Computed values

Calculations on N at the O position (N_O) (site 1 of 4) in orthorhombic MgW2O6 [Pmn2_1] (1 in 24) with DFT (r2SCAN) yield a density of states within about 0.4 eV of the Fermi level of 0.313 states/eV per atom.